Task: estimate the r2SCAN+rVV10 result for the reaction [C2H3O2]* + Ru(EtCp)(dmpd) → dmpd* + [C2H3O2]Ru(EtCp) (Ru(EtCp)(dmpd) = (2,4-dimethylpentadienyl)(ethylcyclopentadienyl)ruthenium) at a full inhibitor layer of acetic acid (bound by AcOH + NH2* → C2H3O2* + NH3; 4.3 per nm²) on amorphous Si3N4 surface with 4.3 NH2 nm⁻² and 4.3 NH nm⁻² (1.16 nm² surface unit cell) (remark: not checked against measurements; from a constrained structure, not a true saddle; its edge-sharing tetrahedra may be unusually reactive; one patch of a glass that a learned potential made; the slab has a lower form).
Answer: E_TS − E(separated reactants) 4.70 eV and reaction barrier from the adsorbed state 5.65 eV

Q: What does r2SCAN on HSE06 geometries give for the O self-interstitial neighboring the O self-interstitial (O_i–O_i) in alpha-quartz silicon dioxide (q = -1, S = 1/2, approximately C1 symmetry)?
A: The net unpaired spin on all oxygen atoms combined is 1.00 electrons and the net unpaired spin on all silicon atoms combined is 0.00 electrons.